Computed values

bare m-ZrO2(-111) surface, surface O atom (bonded to 3 Zr, and to Si of the adsorbate; 0.1 Å below the adsorbate-free surface's top heavy atom) beside intact adsorbed SiH2I2, coverage 0.75 × 10¹⁴ cm⁻² | r²SCAN+rVV10 (remark: partly dissociated, with a bond stretched by over 18%; at best metastable, as a reacted form is lower) | shortest O–Zr bond 2.28 Å | d_max(O–Zr) 2.71 Å | length of the O-Si bond to the adsorbed species 1.66 Å
W(001)/Hf0.5Zr0.5O2/W(001) heterostructure with Hf0.5Zr0.5O2 in the orthorhombic phase, W atom (bonded to 1 N at 1.90 Å and 9 W at 2.66 to 3.40 Å; bonded to the added N; in the electrode's outer plane that the polarization points away from) at N on O's site (1.8 Å into the orthorhombic Hf0.5Zr0.5O2 from the electrode's outer plane that the polarization points away from) in a stack | PBEsol ΔSCF on r²SCAN geometries (remark: atoms' shifts narrowly missed their lab check; one small model of the interface) | W 4f binding energy shift with respect to the same atom without the defect 0.13 eV | initial-state part of the defect-induced W 4f BE shift (same atom, with vs. without the defect) 0.06 eV | final-state component of the W 4f CLS vs. the same atom in the defect-free cell 0.07 eV
H-saturated Si(100)-2×1 (two H per dimer, one on each Si), band of the C-N stretch of N bonded to C and Mo (mixed with the Mo-N stretch of N bonded to C and Mo; the 3rd highest in wavenumber of 3 such; 2 modes per cell) at the reacting site after the step Si-H* + Mo(NtBu)2(NMe2)2 → Si-Mo(NtBu)2(NMe2)* + HNMe2, in-plane cell area of 1.2 nm² | rev-vdW-DF2 (remark: the product may have lower forms) | bond length averaged over the stretching bonds 1.452 Å
Co on an Al site at the Al-terminated θ-CuAl2(001)/N-terminated WC-type TaN(0001) coincidence interface, substitutional solute on the Al sublattice at 2.5 Å from the interfacial plane, 1.08 nm² per solute, 3:15 supercell matching, rotation 15°, in-plane strain in TaN of 0.1% and -3.7% | r2SCAN meta-GGA (remark: not checked against measurements; an idealized interface, with no sites tried inside the TaN) | segregation energy relative to a substitutional site in bulk CuAl2 (negative = favorable segregation) -0.65 eV